loss of SiI from cyclo[C(CH2CH3)(SiI)CHCHCHCH](a) to give EtCp(a) + SiI(a) on NiSi2 (Si-terminated (111) surface); r2SCAN+rVV10//rev-vdW-DF2 (remark: not checked against measurements); reaction energy relative to isolated adsorbed species, without coadsorbate interactions: 0.23 eV
*C2H5 → *CH3CH + *H on the Ni/Si-terminated NiSi(111) facet; optB88-vdW//rev-vdW-DF2 (remark: not checked against measurements); reaction energy relative to isolated adsorbed species, without coadsorbate interactions: 0.14 eV
step in which adsorbed Al(CH3)3 and adsorbed TiBr4 react to give adsorbed Al(CH3)3Br and adsorbed TiBr3 on Al-terminated Al3Ti(110); optB88-vdW//rev-vdW-DF2 (remark: this method puts whole depositions too far uphill; the program warned about an electronic state); reaction energy relative to isolated adsorbed species, without coadsorbate interactions: 0.34 eV
reaction Ta((CH3)3CN)(NH3)* → Ta((CH3)3CN)* + NH3* on N-terminated ε-TaN(10-11); rev-vdW-DF2 (remark: this method puts whole depositions too far uphill); reaction energy relative to isolated adsorbed species, without coadsorbate interactions: -0.26 eV
reaction Ru(hfac)2* + O* → Ru(CF3C(O)CC(CF3)O)(hfac)* + OH* on Ru(0001), hfac: hexafluoroacetylacetonate; rev-vdW-DF2 (remark: this method puts whole depositions too far uphill); reaction energy relative to isolated adsorbed species, without coadsorbate interactions: 0.88 eV
amorphous Si3N4 with 4.3 NH2 and 4.3 NH per nm², reaction N-H* + Mo(NtBu)2(NMe2)2 → N-Mo(NtBu)2(NMe2)* + HNMe2 (Mo(NtBu)2(NMe2)2 = bis(tert-butylimido)bis(dimethylamido)molybdenum), 2.33 nm² cell; ωB97M-V//r2SCAN+rVV10 (remark: not checked against measurements; its edge-sharing tetrahedra may be unusually reactive; one patch of a glass that a learned potential made; the slab has a lower form); E(separated products) − E(separated reactants): -0.89 eV
MoI2* + H* -> MoI* + HI* on Mo (321); rev-vdW-DF2 (remark: this method puts whole depositions too far uphill); reaction energy relative to isolated adsorbed species, without coadsorbate interactions: 2.52 eV
surface reaction SiHF* → SiH* + F* on the Ni-terminated δ-Ni2Si(100) surface (axes b < a < c); r2SCAN+rVV10//rev-vdW-DF2 (remark: not checked against measurements); reaction energy relative to isolated adsorbed species, without coadsorbate interactions: 0.70 eV